compound & system & functional & remark & ¹⁷O quadrupolar coupling constant C_Q [MHz] \\
\hline
amorphous InGaZnO4 & O atom (bonded to 3 In and 1 Ga; 3.47 Å from the defect) at an O vacancy holding two H (charge +2; as one H on metal and a hydroxyl; the missing O was bonded to 1 In, 1 Ga and 1 Zn; nearest metals Zn at 1.9 Å, Ga at 2.0 Å, In at 2.5 Å, Ga at 2.7 Å and Ga at 3.1 Å) & LAK on r2SCAN geometries & such values missed their lab check; a learned potential made the glass; the sign means little, as η is near 1 & -2.13 \\